Within DFT (r2SCAN), LaRhAuGa2 [P4/nmm] is found to have a bare Drude plasma energy of 4.36 eV, a minimum unscreened plasma energy over polarizations of 3.41 eV, a lowest plasmon energy of 12.59 eV, a plasmonic quality factor −ε_1/ε_2 at 633 nm of 0.25, a solar absorptance α_s (opaque) of 37 % and a fraction of daylight transmitted by a 10-nm-thick film of 29 %.
Within DFT (r2SCAN), AcScPuO6 [P-31c] is found to have a density of states effective mass for electrons of 19 m0, an effective density of states in the conduction band at room temperature of 2e+21 cm⁻³, an energy offset of the next same-spin conduction band of 0.00 eV, an energy separation to the opposite-spin conduction band minimum of 0.62 eV, a hole effective mass m_p* of 11 m0 and a hole DOS effective mass of 7.1 m0.
Within r2SCAN shifted to the HSE06 gap, CsSrTaO₄ [P2₁/m, #11] is found to have an index of refraction for b-polarized light (589 nm) of 1.69, a refractive index at 589 nm for light polarized nearly perpendicular to the ab plane of 1.70 and a RI at 589 nm (vibration direction 3° from a) of 1.75.
Within DFT (r2SCAN), Hf₄CuZn [P4/mmm, #123] is found to have a plasma frequency of 3.46 eV, a v_F,rms of 4.01 ×10⁵ m/s, a product of electrical resistivity ρ and carrier mean free path λ of 17.4 ×10⁻¹⁶ Ω m², a plasma frequency along the direction where it is lowest of 2.49 eV, a maximum plasma energy ħω_p of 3.86 eV and a product of bulk resistivity and mean free path (ρ_0λ) along the optimal axis of 14.2 ×10⁻¹⁶ Ω m².